formula	system	theory	remark	E_a of defect diffusion in charge state +1, 100–400 °C [eV]
interstitial H in amorphous InGaZnO4 of low density (5.24 g/cm³)	mean over samples	HSE06 (relaxed in HSE06) + transition-state theory with r²SCAN prefactors	a learned potential made the glass; the activation energy is too high, to judge by measurements	1.22